Computed values

When Ti6O (0001) on top of CuBS2 (103) is calculated with r2SCAN+rVV10 with HSE06 band edges (remark: this method failed a lab check: a barrier's change between two metals on one substrate), the electron barrier is 1.45 eV and the hole barrier is 1.28 eV.